NbNi2, (001) thin film, about 11 Å thick (on the ordered crystal's own axes), with Ti for the outermost Nb
functional: DFT (PBEsol)
electronic density of states near the Fermi level (within about 0.2 eV): 0.685 states/eV per atom

Mn3Co in P4/mmm, (110)-oriented surface, 3.9 Å film
functional: DFT (PBEsol)
remark: doubtful
electronic density of states near the Fermi level (within about 0.2 eV): 0.929 states/eV per atom
spin polarisation of the electronic states near the Fermi level: -4.67 %
maximum spin magnetic moment on a single atom: 2.852 Bohr magnetons

Sc2HfIr2 in P-3m1, (11-20) surface, 6.7 Å film
functional: DFT (PBEsol)
electronic density of states near the Fermi level (within about 0.2 eV): 0.882 states/eV per atom

Pt4CuGa in C2/m, (100) surface, 11.0 Å film
functional: mBEEF
electronic density of states near the Fermi level (within about 0.2 eV): 0.699 states/eV per atom

Hf2Si, (10-10) film, about 12 Å thick
functional: DFT (PBEsol)
electronic density of states near the Fermi level (within about 0.2 eV): 0.755 states/eV per atom

Nb2V2C3 in C2/m, (001)-oriented surface, 14.9 Å film
functional: SOGGA
electronic density of states near the Fermi level (within about 0.2 eV): 0.570 states/eV per atom

La5RuSn2 in Pbam, (010)-oriented surface, 12.5 Å film
functional: DFT (PBEsol)
electronic density of states near the Fermi level (within about 0.2 eV): 0.981 states/eV per atom

SrMgAu2Ga2 in P-3m1, (10-10)-oriented surface, 15.4 Å film
functional: DFT (r2SCAN)
electronic density of states near the Fermi level (within about 0.2 eV): 0.439 states/eV per atom

Y2GaSi2, (100) thin film, about 8 Å thick (on the ordered crystal's own axes)
functional: hybrid DFT (HSE06)
electronic density of states near the Fermi level (within about 0.2 eV): 0.381 states/eV per atom

AgAl8 in I4/mmm, (001)-oriented surface, 8.0 Å film
functional: r2SCAN+SOC
electronic density of states near the Fermi level (within about 0.2 eV): 0.447 states/eV per atom

Rh5Zn, (101) film, about 10 Å thick ({331} on the underlying cubic axes)
functional: DFT (r2SCAN)
electronic density of states near the Fermi level (within about 0.2 eV): 1.307 states/eV per atom

V4Rh4Co in I4/mmm, (001)-oriented surface, 3.6 Å film
functional: DFT (r2SCAN)
electronic density of states near the Fermi level (within about 0.2 eV): 1.424 states/eV per atom

LaNi2Ga in P63/mmc
functional: DFT (r2SCAN)
electronic density of states near the Fermi level (within about 0.2 eV): 0.692 states/eV per atom

CaCu4Zn2 in I4/mmm
functional: hybrid DFT (HSE06)
electronic density of states near the Fermi level (within about 0.2 eV): 0.288 states/eV per atom

CoGa2Al6 in Immm, (010)-oriented surface, 11.9 Å film
functional: DFT (PBEsol)
electronic density of states near the Fermi level (within about 0.2 eV): 0.423 states/eV per atom

SmCo2B2 in I4/mmm
functional: hybrid DFT (HSE06)
electronic density of states near the Fermi level (within about 0.2 eV): 0.266 states/eV per atom
spin polarisation of the electronic states near the Fermi level: 4.61 %
maximum spin magnetic moment on a single atom: 5.131 Bohr magnetons

Y4AgAl3 in P4/mmm, (110)-oriented surface, 5.0 Å film
functional: DFT (r2SCAN)
electronic density of states near the Fermi level (within about 0.2 eV): 0.891 states/eV per atom

Y2BiTe in R-3m, (11-20)-oriented surface, 4.4 Å film
functional: r2SCAN+D3(BJ)-ATM+SOC
remark: doubtful
electronic density of states near the Fermi level (within about 0.2 eV): 0.731 states/eV per atom

Mn3Ni in I4/mmm, (100)-oriented surface, 8.7 Å film
functional: DFT-LDA
remark: doubtful
electronic density of states near the Fermi level (within about 0.2 eV): 1.252 states/eV per atom
spin polarisation of the electronic states near the Fermi level: -10.31 %
maximum spin magnetic moment on a single atom: 2.417 Bohr magnetons

TiRuRhZn, (110) film, about 9 Å thick, with Co for the outermost Rh
functional: DFT (PBEsol)
electronic density of states near the Fermi level (within about 0.2 eV): 0.809 states/eV per atom

MgTi2Mo in P4/mmm, (110)-oriented surface, 4.5 Å film
functional: DFT (PBEsol)
electronic density of states near the Fermi level (within about 0.2 eV): 1.149 states/eV per atom

Sc2FePt, (110) thin film, about 11 Å thick
functional: hybrid DFT (HSE06)
remark: doubtful: the result may owe much to the strain of another method's geometry
electronic density of states near the Fermi level (within about 0.2 eV): 0.381 states/eV per atom

V7Fe6 in R-3m, (10-11)-oriented surface, 8.0 Å film
functional: DFT (r2SCAN)
remark: doubtful
electronic density of states near the Fermi level (within about 0.2 eV): 0.918 states/eV per atom
spin polarisation of the electronic states near the Fermi level: 2.51 %
maximum spin magnetic moment on a single atom: 3.097 Bohr magnetons

Ni5Si in Pmmn, (010)-oriented surface, 10.9 Å film
functional: r2SCAN+rVV10
electronic density of states near the Fermi level (within about 0.2 eV): 0.827 states/eV per atom
spin polarisation of the electronic states near the Fermi level: -56.15 %
maximum spin magnetic moment on a single atom: 0.533 Bohr magnetons

CoNiCu3 in I4mm, (110)-oriented surface, 5.3 Å film
functional: DFT (r2SCAN)
electronic density of states near the Fermi level (within about 0.2 eV): 0.728 states/eV per atom
spin polarisation of the electronic states near the Fermi level: -57.08 %
maximum spin magnetic moment on a single atom: 2.070 Bohr magnetons

Ca2RuZn6 in P-3m1, (0001) surface, 5.8 Å film
functional: DFT-LDA
electronic density of states near the Fermi level (within about 0.2 eV): 0.585 states/eV per atom

Ba3SrPt3 in R-3, (0001)-oriented surface, 12.0 Å film
functional: SG4
electronic density of states near the Fermi level (within about 0.2 eV): 0.485 states/eV per atom

SrZnGa in Imm2
functional: HISS
electronic density of states near the Fermi level (within about 0.2 eV): 0.323 states/eV per atom

PtNi2, (010) film, about 11 Å thick, with Co for the outermost Ni
functional: DFT (r2SCAN)
electronic density of states near the Fermi level (within about 0.2 eV): 0.977 states/eV per atom
spin polarisation of the electronic states near the Fermi level: -78.43 %
maximum spin magnetic moment on a single atom: 2.244 Bohr magnetons

BaPdP in I4_1md, (100)-oriented surface, 10.9 Å film
functional: hybrid DFT (HSE06)
electronic density of states near the Fermi level (within about 0.2 eV): 0.507 states/eV per atom

Ti3TaC2N2 in R-3m, (11-20)-oriented surface, 6.1 Å film
functional: DFT (PBEsol)
electronic density of states near the Fermi level (within about 0.2 eV): 0.453 states/eV per atom

MgSc5N6 in C2/m, (010) surface, 4.7 Å film
functional: HISS
electronic density of states near the Fermi level (within about 0.2 eV): 0.287 states/eV per atom